Simulation summary

| Crystal | Case | Method | Remark | Result |
|---|---|---|---|---|
| the Σ7 (111) twist grain boundary in fluorite NiSi2 | - | PBEsol + Landauer transport | the same calculation in r2SCAN missed its lab check on pure metals' clean boundaries | specific resistance 3.50 fΩ m²; mean electron reflection probability 68.2 %; Landauer conductance per area 0.1949 ×10¹⁵ S/m² |
| metal-to-metal interface of bcc Mo(110) with an interfacial S dose of 7.1 × 10¹⁴ at/cm² | listed from the bottom up, close-packed rows parallel | PBEsol + Landauer transport | the same calculation in r2SCAN missed its lab check on sharp joins of pure metals; an idealized interface | specific resistance 0.874 fΩ m²; mean electron reflection probability 51.1 %; Landauer conductance per area 0.5843 ×10¹⁵ S/m² |
| (0 0 1)/(-7 7 2) asymmetric tilt grain boundary with a 78.6° misorientation about [110] in fcc Cu | - | r²SCAN + Landauer transport | this method missed its lab check; a lower structure may exist; may depend on the cell's size | specific resistance 0.153 fΩ m²; mean electron reflection probability (incident from the (0 0 1) grain) 12.9 %; mean electron reflection probability (incident from the (-7 7 2) grain) 16.6 %; Landauer conductance per area 0.9658 ×10¹⁵ S/m² |
| bcc Mo(110) / bcc W(110) junction | the lowest in energy of 3 small samples, listed from the bottom up, strained by up to 0.3%, close-packed rows parallel, with about 25% of the atoms exchanged at random between the two interfacial planes | r²SCAN + Landauer transport | this method missed its lab check on sharp joins of pure metals; the mixing is imposed, and needn't be stable | specific resistance 0.287 fΩ m²; mean electron reflection probability (incident from the lower Mo) 35.3 %; mean electron reflection probability (incident from the upper W) 7.59 %; Landauer conductance per area 0.7464 ×10¹⁵ S/m² |